Simulation summary

Calculations on a free-standing (101) film of 2 cation layers cut from rutile (P42/mnm) SnO2 (bare) with r2SCAN+rVV10 (remark: not checked against measurements) yield a mean bond length in cation layer 1 (counted from the surface, mean of both faces) of 2.039 Å.
Calculations on a free-standing (100) film of 6 cation layers cut from cubic (fluorite, Fm-3m) CeO2 (with 1 HF taken up on each face per 29 Å² cell) with r2SCAN+rVV10 (remark: not checked against measurements) yield a mean bond length in cation layer 1 (counted from the surface, mean of both faces) of 2.289 Å, a mean bond length in cation layer 2 (counted from the surface, mean of both faces) of 2.345 Å and a mean bond length in cation layer 3 (counted from the surface, mean of both faces) of 2.349 Å.
With r2SCAN+rVV10, we obtain for a t-Hf0.5Zr0.5O2 (112) slab in vacuum (P42/nmc, 8 cation layers) (orientation referred to a 3.6 Å × 3.6 Å × 5.2 Å cell, cation planes alternately Hf and Zr, 1 surface O per 37 Å² on each face replaced with 2 Cl apiece) (remark: not checked against measurements; it may have no barrier to the lower form; only metastable) a mean bond length in cation layer 1 (counted from the face with the higher vacuum level) of 2.170 Å, a mean bond length in cation layer 2 (counted from the face with the higher vacuum level) of 2.114 Å, a mean bond length in cation layer 3 (counted from the face with the higher vacuum level) of 2.137 Å, a mean bond length in cation layer 4 (counted from the face with the higher vacuum level) of 2.136 Å, a mean bond length in cation layer 5 (counted from the face with the higher vacuum level) of 2.132 Å and a mean bond length in cation layer 6 (counted from the face with the higher vacuum level) of 2.149 Å.
With r2SCAN+rVV10, we obtain for a free-standing ZrO2 slab (parent phase: polar orthorhombic Pca21, orientation: (010), cation layers: 6) (bulk P along [001], H2O surface density of 4 per 27 Å² on each of the two faces) (remark: not checked against measurements) a mean bond length in cation layer 1 (counted from the surface, mean of both faces) of 2.141 Å, a mean bond length in cation layer 2 (counted from the surface, mean of both faces) of 2.150 Å and a mean bond length in cation layer 3 (counted from the surface, mean of both faces) of 2.150 Å.